* Pd5AuSn2 in Amm2, at 4 GPa: optB88-vdW mean atomic volume 16.7 Å3/atom
* trigonal Pb3S2Se in P3m1, no. 156, at 4 GPa: vdW-DF2 mean atomic volume 34.7 Å3/atom